DFT results

Calculations on IrAg₂Cu₃ intermetallic (P2/m, No. 10) with SevenNet-l3i5 (machine-learned potential) yield a lowest optical phonon at the zone centre (negative if imaginary) of 41.93 cm⁻¹.
With DFT (PBEsol), we obtain for HfAuGa (F-43m) a lowest optical phonon at the zone centre (negative if imaginary) of 156.9 cm⁻¹ and a birefringence (extraordinary less ordinary index) of 0.000.
Calculations on Nb5Ag (Cmmm) (-3% uniaxial strain along [100]) with MACE-MPA-0 (machine-learned potential) yield a lowest optical phonon at the zone centre (negative if imaginary) of 76.19 cm⁻¹.
Calculations on the tantalum rhodium boride TaRh₂B₄ (Immm, No. 71) (+0.75% uniaxial strain along [001]) with SevenNet-0 (machine-learned potential) (remark: doubtful: it relaxed to a cell whose proportions differ from the given one's by over 8%) yield a lowest optical phonon at the zone centre (negative if imaginary) of -158.1 cm⁻¹.
Calculations on zinc-blende HgSe (F-43m) (-2% biaxial strain in the (110) plane) with Stillinger-Weber (force field) yield a lowest optical phonon at the zone centre (negative if imaginary) of 218.6 cm⁻¹.
Calculations on the sodium aluminum gallium sulfide Na₂AlGaS₄ (I4̄, No. 82) with AM05 yield a lowest optical phonon at the zone centre (negative if imaginary) of 94.94 cm⁻¹.
With Hartree-Fock+SOC, we obtain for the barium calcium oxide BaCa₂O₃ (Immm, No. 71) (on the lattice of BaSr2O3) a lowest optical phonon at the zone centre (negative if imaginary) of -138.7 cm⁻¹.
Calculations on the scandium palladium silicide Sc₂PdSi₂ (P4/mbm, No. 127) with PET-OMAD-S (machine-learned potential) yield a lowest optical phonon at the zone centre (negative if imaginary) of 85.97 cm⁻¹.
Calculations on Zn₂HfSiO₆ (R3, No. 146) with DFT (PBEsol) yield a lowest optical phonon at the zone centre (negative if imaginary) of 61.01 cm⁻¹, a mean electronic relative permittivity of 4.554, a long-wavelength refractive index (mean over directions) of 2.134 and a birefringence (extraordinary less ordinary index) of -0.034.
With HSE06 hybrid DFT, we obtain for the strontium cadmium mercury arsenide Sr₄CdHgAs₄ (Cm, No. 8) (+0.5% biaxial strain in the (001) plane) a lowest optical phonon at the zone centre (negative if imaginary) of 47.45 cm⁻¹.
With DFT (PBEsol), we obtain for the magnesium lead tin selenide MgPbSn₄Se₆ (P2/m, No. 10) (+1.2% shear strain between [001] and [010]) a lowest optical phonon at the zone centre (negative if imaginary) of 31.49 cm⁻¹.
With MACE-MPA-0 (machine-learned potential), we obtain for BaNa₂HfSe₃S (Cm, No. 8) a lowest optical phonon at the zone centre (negative if imaginary) of 46.00 cm⁻¹.